DFT results

DFT (LDA) predicts that the (001) surface of BaIrAs2 (Cmcm) (9.0 Å film) (remark: doubtful: it includes the strain energy of another functional's geometry) has a surface energy σ of 1.02 J/m². SG4 gives a neutral Ga monovacancy (V$_{\mathrm{Ga}}$) (10-fold site) in BaIr$_{2}$PdGa$_{4}$ (R$\bar{3}$m, No. 166) (32 atoms/cell) an average DOS within approximately ±0.4 eV of the Fermi level of 0.419 states/eV per atom. AK13 predicts that a P atom occupying an O lattice site (P$_{\mathrm{O}}$) (next to 1 Cu and 2 W) in CuGaW$_{2}$O$_{8}$ (C2/c, No. 15) (1 out of 32) has a M$_{tot}$ per cell of 0.998 μ_B and a max. atomic spin moment m$_{s}$ of 0.308 μ_B. PBEsol+D3 gives the (11-20) surface of MgZnS2 (P3m1) (7.8 Å film) an electron affinity (EA) of 3.40 eV. DFT-r2SCAN predicts that a (10$\bar{1}$0)-oriented Pd$_{2}$AuAgSn$_{4}$ surface (P$\bar{3}$m1, No. 164) (10.8 Å slab) has a vacuum work function of 4.33 eV. DFT-r2SCAN predicts that KLi₂LuSb₂(112̄0) surface (P3̄m1, no. 164) (9.2 Å slab) has an ionization energy of 3.52 eV. HISS predicts that a (100)-oriented Pd$_{4}$Au$_{5}$ surface (I4/mmm, No. 139) (8.5 Å slab) has an average DOS within approximately ±0.2 eV of the Fermi level of 0.342 states/eV per atom. HLE16 gives Ge substituting for P in GaAl3PAs3 (P3m1) (1 in 4) a computed widest gap in the density of states around E$_{F}$ of 1.452 eV and a computed E$_{gap}$ (HOMO-LUMO) of 0.000 eV. r2SCAN+D3(BJ) predicts that an As atom occupying a N lattice site (As$_{\mathrm{N}}$) (next to 4 Ta) in ZrTa$_{2}$N$_{4}$ (Cmcm, No. 63) (As doping level: 12.5%) has an average DOS within approximately ±0.4 eV of the Fermi level of 0.157 states/eV per atom. DFT-HSE06 predicts that the (110) surface of NaLi2AsO4 (Pmn21) (8.4 Å film) has a surface energy σ of 0.43 J/m². DFT-HSE06 gives Ni substituting for Cu in CuCNS (P63mc) (1 in 8) a computed E$_{gap}$ (HOMO-LUMO) of 1.280 eV, a M$_{tot}$ per cell of 1 μ_B and a max. atomic spin moment m$_{s}$ of 0.918 μ_B. DFT-r2SCAN gives neutral H in an interstitial position (H$_{\mathrm{i}}$) in SrBiBS$_{4}$ (P$\bar{1}$, No. 2) (28 atoms/cell) a largest host-atom relaxation distance of 0.326 Å.